Computed values

With B3PW91, we obtain for AsBSi2 in I-42d (under biaxial strain of -0.75% in the (001) plane) (remark: doubtful) a computed smallest direct gap of 1.093 eV.
Calculations on Bi2ScAlO6 in R3 (+1.5% biaxial strain in the (0001) plane) with HSE yield a computed smallest direct gap of 4.190 eV.
Calculations on FrRbK2OI2 in I4mm with HSE yield a computed smallest direct gap of 2.371 eV and a hole mass (harmonic mean over directions) of 2.162 m_e.
With HSE, we obtain for CdLi2P2Zn in R3m a computed smallest direct gap of 1.839 eV.
With r2SCAN+rVV10, we obtain for AlBN2 in Pm (-0.75% biaxial strain in the (100) plane) a computed smallest direct gap of 3.548 eV.
Calculations on CdHg2MgSe4 in Cm with M06-HF yield a computed smallest direct gap of 5.571 eV.
Calculations on zircon-type LuO4P (external pressure of 4 GPa) with HSE yield a computed smallest direct gap of 8.229 eV. As measured, LuO4P (I41/amd) at ambient pressure has a band gap of 8.27 eV (approximate).
Calculations on Cs3FrI4 in Cmmm with HSEsol yield a computed smallest direct gap of 4.769 eV, a shear modulus (Hill average) of 4.48 GPa, a Young's modulus (Hill average) of 11.71 GPa, a Poisson's ratio (Hill average) of 0.307, a longitudinal speed of sound in a polycrystal of 1.975 km/s and a transverse speed of sound in a polycrystal of 1.043 km/s.
Calculations on AlCu2InSSe3 in P1 with HISS yield a computed smallest direct gap of 2.227 eV.
Calculations on AlBPSb in P3m1 (under biaxial strain of -1% in the (0001) plane) with r2SCAN+D3(BJ) yield a computed smallest direct gap of 1.621 eV.
Calculations on PbSn3S4 in Cmmm with revPBE0 yield a computed smallest direct gap of 0.400 eV.
With GW (G0W0@r2SCAN), we obtain for Be2S4SeZn3 in I-4m2 (+2.4% [100]/[001] shear strain) a computed smallest direct gap of 4.228 eV.
With HSE, we obtain for Ga7PSb6 in I-4m2 a computed smallest direct gap of 0.770 eV and a hole mass (harmonic mean over directions) of 0.102 m_e.
With DD-PBE0, we obtain for CsLiSe in P-6m2 a computed smallest direct gap of 3.522 eV.
Calculations on BrH phase III with HSE06+D3 yield a computed smallest direct gap of 6.044 eV.
With MS2, we obtain for MgO2Sr in I41/amd a computed smallest direct gap of 3.653 eV.
Calculations on GePtS2Se2 in Imm2 with r2SCAN+rVV10 yield a computed smallest direct gap of 0.725 eV.
Calculations on HfTiSnO6 in P312 (at 1.5 GPa) with HSE yield a computed smallest direct gap of 4.154 eV.
With HSE, we obtain for B4Ga3P7 in R3m (constrained to the Ga3B4As7 lattice) a computed smallest direct gap of 1.604 eV.
Calculations on CsLiO2Zn in I-4m2 with LDA yield a computed smallest direct gap of 2.766 eV.
Calculations on Mg2CdO3 in P42/mmc (on the lattice of Mg2ZnO3) with r²SCAN yield a computed smallest direct gap of 1.768 eV.
Calculations on GeS2Zn in P3m1 (constrained to the ZnGeSe2 lattice) with revM06 yield a computed smallest direct gap of 3.725 eV.
With HISS+SOC, we obtain for Hg4MgSe4Te in I-4m2 (under biaxial strain of +1.2% in the (001) plane) a computed smallest direct gap of 0.409 eV, an energy relative to the unstrained cell of 1.284 meV/atom and a mean in-plane stress, positive in tension of 0.586 GPa.
Calculations on BeHSbSr in P3m1 (uniaxial strain ∥ [0001]: -3%) with r²SCAN yield a computed smallest direct gap of 2.402 eV.